DFT results

(Fe0.125Ga0.875)2O3 (R-3c), random substitutional alloy; r2SCAN+U; mean nearest-neighbour Fe–O distance 2.03 angstrom; mean nearest-neighbour Ga–O distance 2.00 angstrom
Mg0.233Y0.767S (Fm-3m), random substitutional alloy; DFT-r2SCAN; mean nearest-neighbour Mg–S distance 2.65 angstrom; mean nearest-neighbour Y–S distance 2.76 angstrom
Cd0.875Zn0.125GeAs2 (I-42d), random alloy; r2SCAN+rVV10; mean nearest-neighbour Cd–As distance 2.63 angstrom; mean nearest-neighbour Zn–As distance 2.49 angstrom
Ca2Ge0.25Si0.75O4 (Pnma), random alloy; DFT-r2SCAN; mean nearest-neighbour Ge–O distance 1.76 angstrom; mean nearest-neighbour Si–O distance 1.64 angstrom
CaCu1.5Rh0.5Si2 (I4/mmm), random alloy; DFT-r2SCAN; mean nearest-neighbour Cu–Si distance 2.39 angstrom; mean nearest-neighbour Rh–Si distance 2.37 angstrom
Cu2Cd0.083Mg0.917SiSe4 (Pmn21), random alloy; DFT-r2SCAN; mean nearest-neighbour Cd–Se distance 2.65 angstrom; mean nearest-neighbour Mg–Se distance 2.59 angstrom
Cu3As0.875Sb0.125Se4 (I-42m), random substitutional alloy; DFT-r2SCAN; mean nearest-neighbour As–Se distance 2.46 angstrom; mean nearest-neighbour Sb–Se distance 2.59 angstrom
Ge0.722Si2.278N4 (P6_3/m), random substitutional alloy; DFT-r2SCAN; mean nearest-neighbour Ge–N distance 1.83 angstrom; mean nearest-neighbour Si–N distance 1.74 angstrom
V0.5Zr0.5N (Fm-3m), random alloy; DFT-r2SCAN; mean nearest-neighbour V–N distance 2.20 angstrom; mean nearest-neighbour Zr–N distance 2.23 angstrom
MgSi(P0.75As0.25)2 (I-42d), random substitutional alloy; DFT-r2SCAN; mean nearest-neighbour Mg–P distance 2.55 angstrom; mean nearest-neighbour Mg–As distance 2.60 angstrom; mean nearest-neighbour Si–P distance 2.26 angstrom; mean nearest-neighbour Si–As distance 2.34 angstrom
IrAl0.733Y0.267 (Pm-3m), random substitutional alloy; DFT-r2SCAN; mean nearest-neighbour Ir–Al distance 2.67 angstrom; mean nearest-neighbour Ir–Y distance 2.80 angstrom
Zn0.5Mg0.5GeP2 (I-42d), random substitutional alloy; DFT-r2SCAN; mean nearest-neighbour Zn–P distance 2.39 angstrom; mean nearest-neighbour Mg–P distance 2.50 angstrom
NiZn0.476Sc0.524Sb (F-43m), random substitutional alloy; DFT-r2SCAN; mean nearest-neighbour Ni–Zn distance 2.58 angstrom; mean nearest-neighbour Ni–Sc distance 2.63 angstrom
SrMo0.5Ru0.5O3 (Pm-3m), random substitutional alloy; r2SCAN+U; mean nearest-neighbour Mo–O distance 1.99 angstrom; mean nearest-neighbour Ru–O distance 2.01 angstrom
Fe0.25Zr0.75Pt3 (Pm-3m), random substitutional alloy; DFT-r2SCAN; mean nearest-neighbour Fe–Pt distance 2.80 angstrom; mean nearest-neighbour Zr–Pt distance 2.83 angstrom
(Bi0.875Ir0.125)2Te3 (R-3m), random substitutional alloy; r2SCAN+rVV10; mean nearest-neighbour Bi–Te distance 3.16 angstrom; mean nearest-neighbour Ir–Te distance 2.71 angstrom
Mg(V0.25Al0.75)2O4 (I4_1/amd), random substitutional alloy; r2SCAN+U; mean nearest-neighbour V–O distance 2.02 angstrom; mean nearest-neighbour Al–O distance 1.92 angstrom
Zn0.943Pb0.057Te (F-43m), random substitutional alloy; r2SCAN+rVV10; mean nearest-neighbour Zn–Te distance 2.64 angstrom; mean nearest-neighbour Pb–Te distance 3.05 angstrom
CuIn0.875Ga0.125Se2 (I-42d), random alloy; DFT-r2SCAN; mean nearest-neighbour In–Se distance 2.62 angstrom; mean nearest-neighbour Ga–Se distance 2.46 angstrom
CaV0.25Al1.75O4 (Pnma), random alloy; r2SCAN+U; mean nearest-neighbour V–O distance 2.02 angstrom; mean nearest-neighbour Al–O distance 1.94 angstrom
YPd0.238Ni0.762Al (P-62m), random substitutional alloy; DFT-r2SCAN; mean nearest-neighbour Y–Pd distance 2.94 angstrom; mean nearest-neighbour Y–Ni distance 2.87 angstrom; mean nearest-neighbour Pd–Al distance 2.68 angstrom; mean nearest-neighbour Ni–Al distance 2.64 angstrom
Gd0.5Ca0.5TiO3 (Pnma), random substitutional alloy; r2SCAN+U; mean nearest-neighbour Gd–O distance 2.46 angstrom; mean nearest-neighbour Ca–O distance 2.51 angstrom
Nb0.25Zr0.75B2 (P6/mmm), random alloy; DFT-r2SCAN; mean nearest-neighbour Nb–B distance 2.51 angstrom; mean nearest-neighbour Zr–B distance 2.53 angstrom
CuAlTeSe (I-42d), random substitutional alloy; r2SCAN+rVV10; mean nearest-neighbour Cu–Te distance 2.55 angstrom; mean nearest-neighbour Cu–Se distance 2.43 angstrom; mean nearest-neighbour Al–Te distance 2.61 angstrom; mean nearest-neighbour Al–Se distance 2.43 angstrom